Simulation summary

At the r2SCAN level, WTi2Al3 (#38) (uniaxial strain ∥ [001]: +2.4%) shows a density of states within about 0.2 eV of the Fermi level of 0.631 states/eV per atom, an energy relative to the unstrained cell of 3.459 meV/atom and a uniaxial stress, positive in tension of 3.020 GPa.

At the r2SCAN level, Lu2AsSb (#166) (keeping the Y2AsSb lattice) shows a density of states within about 0.2 eV of the Fermi level of 0.104 states/eV per atom.

At the LDA level, CsKIn2Pb2 (#99) (remark: doubtful: the k-mesh, or the interpolation on it, may be too coarse) shows a density of states within about 0.2 eV of the Fermi level of 0.240 states/eV per atom.

According to WC, V3Ru2 (P4/mmm) (+2% biaxial strain in the (110) plane) has a density of states within about 0.2 eV of the Fermi level of 1.219 states/eV per atom.

At the HSEsol level, Pt3Si (C2/m) (+1.5% biaxial strain in the (001) plane, other dimensions held) shows a density of states within about 0.2 eV of the Fermi level of 0.146 states/eV per atom.

At the TM level, RhPtAgAl (#216) (at 10 GPa) shows a density of states within about 0.2 eV of the Fermi level of 0.579 states/eV per atom and a mean Fermi velocity of 4.436 10⁵ m/s.

According to r2SCAN, tetragonal chromium monoboride (at 10 GPa) has a density of states within about 0.2 eV of the Fermi level of 0.472 states/eV per atom.

According to HSE06, CoWAs2 (#194) (keeping the CoWP2 lattice) has a density of states within about 0.2 eV of the Fermi level of 0.317 states/eV per atom.

At the HSE06 level, YHf2Al4 (#139) (-1.6% biaxial strain parallel to (001)) shows a density of states within about 0.2 eV of the Fermi level of 0.545 states/eV per atom.

At the PBEsol level, LiYbCd (#187) (uniaxial strain ∥ [11-20]: -3%) shows a density of states within about 0.2 eV of the Fermi level of 0.714 states/eV per atom, an energy relative to the unstrained cell of 2.973 meV/atom and a uniaxial stress, positive in tension of -1.115 GPa.

At the r2SCAN+rVV10 level, Ba4Ni (#221) shows a density of states within about 0.2 eV of the Fermi level of 0.786 states/eV per atom.

According to r2SCAN+SOC, TaTiWMo5 (#107) has a density of states within about 0.2 eV of the Fermi level of 0.515 states/eV per atom.

According to r2SCAN, Sn2SiGe2 (#160) has a density of states within about 0.2 eV of the Fermi level of 0.073 states/eV per atom.

According to LDA+SOC, TaPd (#129) (under biaxial strain of +3% in the (001) plane, other dimensions fixed) has a density of states within about 0.2 eV of the Fermi level of 0.648 states/eV per atom and a mean Fermi velocity of 3.944 10⁵ m/s.

At the r2SCAN+D3(BJ) level, Pd3SeS5 (R3) (on the lattice of Pt3SeS5) shows a density of states within about 0.2 eV of the Fermi level of 0.201 states/eV per atom.

At the optB86b-vdW level, Ru7Al (#225) (remark: doubtful) shows a density of states within about 0.2 eV of the Fermi level of 1.171 states/eV per atom.

According to LDA, Mo2TiS6 (#162) (keeping the Hf2TiS6 lattice) has a density of states within about 0.2 eV of the Fermi level of 0.916 states/eV per atom and a largest spin moment on one atom of 0.000 μB.

According to HSEsol, discandium carbide (#164) (-2.25% biaxial strain parallel to (0001)) has a density of states within about 0.2 eV of the Fermi level of 0.503 states/eV per atom, a mean Fermi velocity of 2.747 10⁵ m/s, an energy relative to the unstrained cell of 15.53 meV/atom and a mean in-plane stress, positive in tension of -6.645 GPa.

According to LDA, TaNTe (#129) has a density of states within about 0.2 eV of the Fermi level of 0.516 states/eV per atom.

At the HSE06 level, AgSnGe2Te4 (#10) (uniaxial strain ∥ [010]: +1.5%) shows a density of states within about 0.2 eV of the Fermi level of 0.347 states/eV per atom.

According to PBEsol, Fe5Co2Pt (#119) (remark: doubtful: the cells may differ in a second way, such as a distortion that only some of them made, so their differences needn't come from the stated change) has a density of states within about 0.2 eV of the Fermi level of 0.906 states/eV per atom, a spin polarisation near the Fermi level of -54.69 % and a largest spin moment on one atom of 2.698 μB.

According to PBEsol, Zr6N (#162) has a density of states within about 0.2 eV of the Fermi level of 0.906 states/eV per atom.

According to r2SCAN, Zr2Co2Ni (#71) has a density of states within about 0.2 eV of the Fermi level of 1.112 states/eV per atom.

At the HSE06 level, Ta4CoAl3 (#8) shows a density of states within about 0.2 eV of the Fermi level of 0.291 states/eV per atom, a spin polarisation near the Fermi level of 6.89 % and a largest spin moment on one atom of 2.256 μB.